Computed values

Within rev-vdW-DF2 on r²SCAN+rVV10 geometries, one triplet O2 molecule in carbon-doped oxide (SiCOH) with two CH3 for every three Si (amorphous Si27C18O45H54 model) (at the bottleneck in one periodic cell, closest contact 2.54 Å between O of the gas and H of the glass, opening centred 1.87 Å from the nearest atom of the undisturbed structure) (remark: not checked against measurements; the glass is a bond-switching model; the search can miss sites where the gas takes an electron or reacts; what the saddle joins is unconfirmed) is found to have a permeation barrier (highest point on the lowest-barrier path through the glass, relative to the free gas) of 0.01 eV and an activation energy for diffusion, from the most stable site to the top of the easiest path through the glass of 0.15 eV. Within r²SCAN on r²SCAN+rVV10 geometries, one H2O molecule in glassy SiO2 of low density (one amorphous cell, at its Si9O9 ring bottleneck, nearest atom 2.33 Å from the center in the gas-free matrix, minimum penetrant–matrix distance H–O 1.86 Å) (remark: not checked against measurements; the glass is a bond-switching model) is found to have a permeation barrier (highest point on the lowest-barrier path through the glass, relative to the free gas) of 0.17 eV and an activation energy for diffusion, from the most stable site to the top of the easiest path through the glass of 0.45 eV. One N2 molecule in PSG with a 1:8 P:Si atomic ratio (modeled as Si32P4O74) (bottleneck of one cell, ring = 11 Si + 1 P + 12 O, d(bottleneck center–nearest atom) = 2.09 Å in the unperturbed host, guest–host d_min = 2.52 Å for N···O) was studied in rev-vdW-DF2 on r²SCAN+rVV10 geometries (remark: not checked against measurements; the glass is a bond-switching model), where its permeation barrier (highest point on the lowest-barrier path through the glass, relative to the free gas) equals 0.96 eV and its activation energy for diffusion, from the most stable site to the top of the easiest path through the glass equals 1.23 eV. Within PBE0-D3(BJ) on r²SCAN+rVV10 geometries, one Ar atom in amorphous Si36O75H6 cell representing SiO2 with one OH per six silicon atoms (at the bottleneck in one periodic cell, closest contact 2.52 Å between Ar of the gas and H of the glass, opening centred 0.73 Å from the nearest atom of the undisturbed structure) (remark: not checked against measurements; the glass is a bond-switching model) is found to have a permeation barrier (highest point on the lowest-barrier path through the glass, relative to the free gas) of 1.02 eV and an activation energy for diffusion, from the most stable site to the top of the easiest path through the glass of 1.19 eV. Within r²SCAN on r²SCAN+rVV10 geometries, one CO molecule in amorphous Si4O5N2 (at one cell's bottleneck, in a ring of 6 Si, 1 N and 5 O atoms, centred 1.98 Å from the nearest atom of the undisturbed glass, closest contact C to O 2.39 Å) (remark: not checked against measurements; a learned potential made the glass; for the intact gas, which may also react with the glass) is found to have a permeation barrier (highest point on the lowest-barrier path through the glass, relative to the free gas) of 1.84 eV. Within PBE0-D3(BJ) on r²SCAN+rVV10 geometries, one CO molecule in amorphous SiC:H dielectric whose H atomic fraction is 42% (represented by Si40C44H60) (at the bottleneck in one periodic cell, closest contact 2.02 Å between O of the gas and H of the glass, opening centred 1.62 Å from the nearest atom of the undisturbed structure) (remark: not checked against measurements; the glass is a bond-switching model; for the intact gas, which may also react with the glass) is found to have a permeation barrier (highest point on the lowest-barrier path through the glass, relative to the free gas) of 0.88 eV and an activation energy for diffusion, from the most stable site to the top of the easiest path through the glass of 0.98 eV. One N2 molecule in amorphous-phase Ta2O5 (one amorphous cell, at its Ta5O5 ring bottleneck, nearest atom 1.58 Å from the center in the gas-free matrix, minimum penetrant–matrix distance N–O 2.21 Å) was studied in PBE0-D3(BJ) on r²SCAN+rVV10 geometries (remark: not checked against measurements; a learned potential made the glass; bonds of the glass change), where its permeation barrier (highest point on the lowest-barrier path through the glass, relative to the free gas) equals 4.00 eV and its activation energy for diffusion, from the most stable site to the top of the easiest path through the glass equals 3.32 eV. Within r²SCAN on r²SCAN+rVV10 geometries, one NO molecule in amorphous Si36F8O68 representing fluorosilicate glass (SiOF) with 7 at.% F (bottleneck of the migration path in one cell (ring of 7 Si, 7 O), centred 2.09 Å from the nearest unperturbed host atom, with a shortest contact of 2.61 Å between O and O) (remark: not checked against measurements; the glass is a bond-switching model; the search can miss sites where the gas takes an electron or reacts) is found to have a permeation barrier (highest point on the lowest-barrier path through the glass, relative to the free gas) of 0.64 eV and an activation energy for diffusion, from the most stable site to the top of the easiest path through the glass of 0.69 eV. One HCl molecule in Si40O40N18C10H14 model of amorphous SiOCN with 11 at.% hydrogen (at the bottleneck of one simulation cell, in a ring of 10 Si, 3 C, 2 N and 5 O atoms, centered 2.26 Å from the nearest atom of the unperturbed glass, shortest contact H–O 1.34 Å) was studied in rev-vdW-DF2 on r²SCAN+rVV10 geometries (remark: not checked against measurements; the glass is a bond-switching model; for the intact gas, which may also react with the glass), where its permeation barrier (highest point on the lowest-barrier path through the glass, relative to the free gas) equals 1.30 eV and its activation energy for diffusion, from the most stable site to the top of the easiest path through the glass equals 1.84 eV. One CO2 molecule in a-C:H with 36 at.% H (modeled as C96H54) (passing through the 17-membered carbon ring at one cell's bottleneck, centered 1.46 Å from the nearest atom of the glass before gas insertion, closest approach O to H 1.98 Å) was studied in r²SCAN on r²SCAN+rVV10 geometries (remark: not checked against measurements; the glass is a bond-switching model; for the intact gas, which may also react with the glass), where its permeation barrier (highest point on the lowest-barrier path through the glass, relative to the free gas) equals 2.25 eV and its activation energy for diffusion, from the most stable site to the top of the easiest path through the glass equals 2.16 eV. One triplet O2 molecule in amorphous-phase Al2SiO5 (bottleneck of a single cell, ring of 3 Al + 3 Si + 6 O, center 1.58 Å from nearest unperturbed host atom, min. contact O–O 2.38 Å) was studied in r²SCAN on r²SCAN+rVV10 geometries (remark: not checked against measurements; a learned potential made the glass; bonds of the glass change; the search can miss sites where the gas takes an electron or reacts), where its permeation barrier (highest point on the lowest-barrier path through the glass, relative to the free gas) equals 2.06 eV and its activation energy for diffusion, from the most stable site to the top of the easiest path through the glass equals 2.12 eV. Within r²SCAN on r²SCAN+rVV10 geometries, one Cl2 molecule in BPSG with an atomic ratio B:P:Si = 3:2:14 (modeled as Si28B6P4O75) (at the bottleneck of one simulation cell, in a ring of 11 Si, 2 B, 1 P and 14 O atoms, centered 1.82 Å from the nearest atom of the unperturbed glass, shortest contact Cl–O 2.68 Å) (remark: not checked against measurements; the glass is a bond-switching model) is found to have a permeation barrier (highest point on the lowest-barrier path through the glass, relative to the free gas) of 1.52 eV and an activation energy for diffusion, from the most stable site to the top of the easiest path through the glass of 1.60 eV. Within r²SCAN on r²SCAN+rVV10 geometries, one CH4 molecule in organosilica glass (SiCOH) with Si:CH3 = 3:1 (model composition Si30C10O55H30) (in the limiting constriction of one cell, whose centre lies 1.69 Å from the nearest atom of the undistorted network, shortest contact 1.99 Å for H···H) (remark: not checked against measurements; the glass is a bond-switching model; a lower path may be missing) is found to have a permeation barrier (highest point on the lowest-barrier path through the glass, relative to the free gas) of 0.78 eV and an activation energy for diffusion, from the most stable site to the top of the easiest path through the glass of 0.90 eV. One HCl molecule in OSG (SiCOH) with one methyl group per Si atom (modeled as Si22C22O33H66) (at the bottleneck in one periodic cell, closest contact 1.96 Å between H of the gas and O of the glass, opening centred 1.44 Å from the nearest atom of the undisturbed structure) was studied in rev-vdW-DF2 on r²SCAN+rVV10 geometries (remark: not checked against measurements; the glass is a bond-switching model; a lower path may be missing; the top is approximate, as no saddle converged), where its permeation barrier (highest point on the lowest-barrier path through the glass, relative to the free gas) equals 0.07 eV and its activation energy for diffusion, from the most stable site to the top of the easiest path through the glass equals 0.56 eV. One Ne atom in organosilicate glass (SiCOH) with CH2 as a quarter of its bridges (modelled as Si32C16O48H32) (at one cell's bottleneck, in a ring of 7 Si and 7 O atoms, centred 2.46 Å from the nearest atom of the undisturbed glass, closest contact Ne to O 2.57 Å) was studied in PBE0-D3(BJ) on r²SCAN+rVV10 geometries (remark: not checked against measurements; the glass is a bond-switching model), where its permeation barrier (highest point on the lowest-barrier path through the glass, relative to the free gas) equals 0.19 eV and its activation energy for diffusion, from the most stable site to the top of the easiest path through the glass equals 0.24 eV. Within rev-vdW-DF2 on r²SCAN+rVV10 geometries, one He atom in amorphous-phase Ga2O3 (one amorphous cell, at its Ga5O5 ring bottleneck, nearest atom 1.7 Å from the center in the gas-free matrix, minimum penetrant–matrix distance He–O 1.98 Å) (remark: not checked against measurements; a learned potential made the glass) is found to have a permeation barrier (highest point on the lowest-barrier path through the glass, relative to the free gas) of 1.31 eV and an activation energy for diffusion, from the most stable site to the top of the easiest path through the glass of 1.03 eV.